crystal  system  theory  remark  gallium-71 quadrupolar coupling C_Q [MHz]
amorphous InGaZnO4  Ga atom (bonded to 4 O; 2.26 Å from the defect) at interstitial H (charge -1; as a hydroxyl; nearest metals Ga at 2.3 Å, Ga at 2.4 Å, Zn at 2.4 Å, In at 2.6 Å and Zn at 2.7 Å)  LAK on r²SCAN geometries  such values missed their lab check; a learned potential made the glass; it may ionize in a larger cell; metals trap two of the electrons, and in HSE06 such forms are almost never as stable as charge +1; includes a lasting rearrangement of the glass  -10.4